Crystal; Case; Theory; Remark; Result
IrO on O-precovered Ir(111) (7.8 O/nm²); 1.03 nm² cell; rev-vdW-DF2; -; "net atoms-in-molecules (AIM) charge of the adsorbate 0.03 e; work function change upon adsorption, ΔΦ 0.37 eV; top harmonic vibrational frequency of the adsorbed species 934 1/cm"
bare TiN(100); reaction SiMe3Cl → SiMe3* + Cl* (SiMe3Cl = chlorotrimethylsilane), 1.16 nm² cell; RPBE//r2SCAN+rVV10; not checked against measurements; reaction energy from the separated reactants to the adsorbed products 0.45 eV
a-Al2O3 with a surface OH coverage of 7.2 per nm²; "reaction CH3S* + H* → MeSH at a full inhibitor layer of methanethiol (bound by MeSH + OH* → CH3S* + H2O; 4.5 per nm²), 1.11 nm² cell"; transition-state theory on r2SCAN+rVV10; "this method missed its lab check on layers' densities and losses; an unconfirmed saddle; one patch of a glass that a learned potential made; the slab has a lower form; with estimated vibrations"; "log10 of the net turnover frequency in s⁻¹ at 150 °C, neglecting competing reactions -3.4; log10 of the net turnover frequency in s⁻¹ at 250 °C, neglecting competing reactions 0.5; log10 of the net turnover frequency in s⁻¹ at 350 °C, neglecting competing reactions 3.1; log10 of the net turnover frequency in s⁻¹ at 450 °C, neglecting competing reactions 5.0"
fluorinated monoclinic HfO2(-111) surface (18.3 F/nm²); Mo atom (bonded to 2 O and 2 Cl, and to F of the surface) of intact adsorbed MoO2Cl2, coverage 0.76 per nm²; r2SCAN on r2SCAN+rVV10 geometries; "the surface is metastable, as it has a lower form; a bond of the surface opens; less sure, as electrons probably drifted into a level that the hole pulls down"; "Bader charge on core-ionised Mo, counting the hole's positive charge 2.21 e; core-hole-induced increase in the adsorbate's Bader electron count (overestimates CT) 0.19"
amorphous InGaZnO_x (In/Ga/Zn molar ratio 4/1/1); O atom (bonded to 1 In, 2 Ga and 1 Zn at 1.87 to 2.23 Å), defect-free, quenched sample 1; HSE06 on r2SCAN geometries; "such values missed their lab check; a learned potential made the glass"; oxygen-17 quadrupolar coupling C_Q 3.38 MHz
CsCl-structure RhAl(110) / 7-plane Ta-terminated rock-salt TaN(111) / CsCl-structure RhAl(110); listed from the bottom up, matched at 8:12:8 surface cells, strained by up to 2.9%, each crystal's close-packed rows turned from the last one's by 7° then 7°; r²SCAN; "this method missed its lab check; an idealized interface; a layer is distorted or partly rebuilt"; adhesion work between TaN and the top RhAl 3.74 J m⁻²
the gas-phase dissociative ionization e⁻ + RuO2Br → RuOBr⁺ + O + 2 e⁻; -; ωB97M-V//ωB97X-D3(BJ); "not checked against measurements; unsure, as CCSD(T) disagrees; a ground state's spin is unsure"; thermodynamic threshold (T = 0 K) 13.61 eV
gas-phase dissociative electron attachment e⁻ + CF3CH=CHCF3 → CF3CHCH + CF3⁻; parent molecule: (E)-1,1,1,4,4,4-hexafluoro-2-butene; ωB97M-V//ωB97X-D3(BJ); not checked against measurements; thermodynamic threshold (T = 0 K) 2.88 eV